## Ni1 Pd1 Te1 in No. 62, r2SCAN structure, axes b < c < a
r2SCAN meta-GGA results
Sharvin conductance per unit area through the (001) plane: 0.416 ×10¹⁵ S/m²
Sharvin conductance per unit area through the (100) plane: 0.393 ×10¹⁵ S/m²
Sharvin conductance per unit area through the (010) plane: 0.570 ×10¹⁵ S/m²
Sharvin conductance per unit area through the (110) plane: 0.530 ×10¹⁵ S/m²
Sharvin conductance per unit area through the (101) plane: 0.404 ×10¹⁵ S/m²
Sharvin conductance per unit area through the (011) plane: 0.521 ×10¹⁵ S/m²

## methylated a-SiO$_{2}$ (SiOCH model) with 2.8 Si-CH$_{3}$ and 1.4 OH per nm², reaction O-H* + Hf(NMe2)4 → O-Hf(NMe2)3* + HNMe2 (Hf(NMe2)4 = tetrakis(dimethylamido)hafnium) at a full inhibitor layer of bis(dimethylamino)dimethylsilane (bound by SiMe2(NMe2)2 + H* → SiC4H12N* + C2H7N; 0.7 per nm²), 1.45 nm² cell, gas at 10 Pa
transition-state theory on ωB97M-V//r²SCAN+rVV10 results
remark: not checked against measurements; one patch of a glass that a learned potential made; the slab may have a lower form; with estimated vibrations
Arrhenius-form activation energy for release of the gaseous product from the surface at 250 °C: 0.76 eV
lg(k$_{des}$/s⁻¹) for gaseous product desorption, T = 250 °C: 10.4

## polar orthorhombic (Pca21) HfO$_{2}$ with Zr on 25% of the cation sites, stress-free, one quasi-random Hf24Zr8O64 cell, single domain, axis 1 the long one and 3 along the polarization as counted from fluorite
DFT-LDA results
remark: not checked against measurements
piezoelectric modulus d$_{33}$: -2.8 pm/V
piezoelectric modulus d$_{31}$: -1.2 pm/V
piezoelectric modulus d$_{32}$: -2.0 pm/V
piezoelectric modulus d$_{15}$: -1.7 pm/V
piezoelectric modulus d$_{24}$: 7.7 pm/V
effective d33,f of a film clamped by its substrate, along c: -3.89 pm/V

## c-BN, cobalt on the boron site, in its lowest form at each charge
HSE06 hybrid DFT results
remark: the spin is unsure; not checked against measurements
(+/0) donor level above the valence band: 1.02 eV
dε(+1/0)/dP, referenced to the VBM: 5 meV/GPa
pressure coefficient of the energy separation from the (+1/0) level up to the CBM: -2 meV/GPa

## gas-phase DI channel e⁻ + GeF(OH)$_{2}$ → 2e⁻ + Ge(OH)$_{2}$⁺ + F
CCSD(T)//ωB97X-D3(BJ) results
remark: not checked against measurements
thermochemical threshold at 0 K: 12.88 eV

## gaseous RhI2⁻, triplet, anion of: rhodium diiodide
ωB97X-D3(BJ) results
harmonic vibrational wavenumber (mode 1 of 4, in increasing order): 43 1/cm
harmonic vibrational wavenumber (mode 2 of 4, in increasing order): 44 1/cm
harmonic vibrational wavenumber (mode 3 of 4, in increasing order): 134 1/cm
harmonic vibrational wavenumber (mode 4 of 4, in increasing order): 235 1/cm

## anatase TiO$_{2}$, antimony on the titanium site, in its lowest form at each charge
HSE06 hybrid DFT results
remark: an unsure charge correction; not checked against measurements
ΔE^f (q = +1, E$_{F}$ = E$_{v}$, hydrostatic, ΔV/V$_{0}$ = +1.5%): -103 meV
E$_{form}$(ε$_{biax}$ = +2%) − E$_{form}$(ε$_{biax}$ = 0), (001) plane, q = +1, E$_{F}$ = E$_{V}$: -55 meV
formation energy relative to the unstrained crystal at +1% strain under [100] uniaxial stress, charge +1, Fermi energy at the valence band edge: -10 meV

## gas-phase ion-pair dissociation e⁻ + TiCl$_{2}$(NH$_{2}$) → TiCl(NH$_{2}$)⁺ + Cl⁻ + e⁻
PBE0-D3(BJ)//ωB97X-D3(BJ) results
remark: not checked against measurements
thermochemical threshold at 0 K: 8.43 eV